Sr2Cu3O5 in Cmmm by LDA → average DOS within approximately ±0.4 eV of the Fermi level 0.293 states/eV per atom
tantalum tungsten silicide (TaWSi4) in C2/m, substitutional germanium impurity at the silicon site (next to 5 Si, 4 Ta and 1 W), substituted fraction x = 1/24 by r2SCAN → average DOS within approximately ±0.4 eV of the Fermi level 0.233 states/eV per atom